crystal, system, functional, remark, result
hydroxylated rutile-phase SnO2(110) bearing 4.7 terminal and 4.7 bridging OH groups per nm², "reaction O-H* + Hf(NMe2)4 → O-Hf(NMe2)3* + HNMe2 (first ligand exchange), 1.29 nm² cell", HSE06-D3(BJ)//r²SCAN+rVV10, "r2SCAN+rVV10 missed its lab check on barriers; charge probably enters the slab's conduction band, so it's sensitive to the k-mesh and method; no saddle was found; sensitive to the slab's thickness", overall energy barrier including desorption (largest rise from any state to a later one) 0.33 eV
4H-silicon carbide, "V_Si-Ge_Si pair, on the hexagonal site of Si and the hexagonal site of Si, net spin 2 μB at charge 0 and 3 μB at charge -1, in a metastable form at charge 0", DD-r²SCAN, "the same atoms are lower as another defect; may be a broken-symmetry spin state; the pair isn't bound at some charges; such barriers missed their lab check, and real ones can be far lower", "classical hole trapping barrier from configuration-coordinate potential energy curves, defect charge -1 before capture 1.65 eV; Marcus barrier height for hole trapping at the defect with charge -1 1.57 eV"
an O vacancy near the interface of SiO2 on the polar faces of Al0.25Ga0.75N, "5.9 Å into the amorphous SiO2 from interface 1, the metal face, (0001), of Al0.25Ga0.75N against SiO2, total charge 0, reaction: among the atoms of Si-Si + a free H atom, a step that forms Si-H", r2SCAN meta-GGA, one path at one site in one model; not checked against measurements, energy of the final state relative to the neutral site alone and an isolated H atom -3.18 eV
pristine hexagonal La2O3(0001), "surface O atom (bonded to 3 La, and to B of the adsorbate; 0.1 Å above the adsorbate-free surface's top heavy atom) beside reacted B2H6 (rearranged), coverage 0.83 per nm²", r²SCAN+rVV10, other products may be lower, minimum O–La bond length 2.43 angstrom; longest O-La bond distance 2.48 angstrom; d(O–B_ads) 1.43 angstrom